Calculated properties

compound & system & method & remark & minimum bond distance r$_{min}$(Co–C) [Å] & longest Co–C bond length [Å] & d_Co-Co [Å] & cobalt–silicon bond distance to the surface [Å] & vertical position with respect to the top non-H surface atom prior to adsorption [Å] \\
\hline
clean CoSi$_{2}$(111) with the surface stacking sequence Si/Co/Si & Co atom (bonded to 4 C and Co, and to Si of the surface) of intact adsorbed Co2(CO)8, 0.91 nm⁻² coverage & r2SCAN+rVV10 & at best metastable, as a reacted form is lower & 1.78 & 1.95 & 2.71 & 2.41 & 2.4 \\